DFT results

[PET-OMat-S (machine-learned potential)] IrCoGeSi [P21, monoclinic]: volume = 13.3 Å³ per atom
[DFT-PBEsol] TiVO4 [I-4m2], +1.5% biaxial strain in the (110) plane: volume = 11.1 Å³ per atom
[DFT-PBEsol] W3Mo [R-3m, rhombohedral]: calculated band-gap energy = 0.00 eV
[DFT-PBEsol] ScYN2 [P4/mmm]: volumetric mass density = 5.238 g/cm³, ⟨dNN⟩ = 2.337 Å, unit cell dimension a = 3.314 Å, c-axis lattice parameter = 4.673 Å, ⟨d⟩ from the Y site to its 6 NNs = 2.341 Å
[PBE+D3(BJ)] ZnGeN2 [P-6m2]: average DOS within approximately ±0.2 eV of the Fermi level = 0.370 states/eV per atom, average vF = 3.298 10⁵ m/s
[HSE06@PBE] LaYAl2O6 [R32, rhombohedral], +1% biaxial strain in the (0001) plane, other dimensions held: calculated band-gap energy = 6.70 eV
[AM05] Pb5STe4 [I4/mmm, tetragonal], -1% biaxial strain in the (001) plane: hole effective mass (harmonic mean over directions) = 0.121 mₑ, strain energy per atom = 2.576 meV per atom, mean biaxial stress (tension positive) = -1.293 GPa
[DFT (LDA)] Be12V [I4/mmm, tetragonal], -1% biaxial strain in the (001) plane: average DOS within approximately ±0.4 eV of the Fermi level = 0.236 states/eV per atom, maximum spin magnetic moment on a single atom = 0.000 μB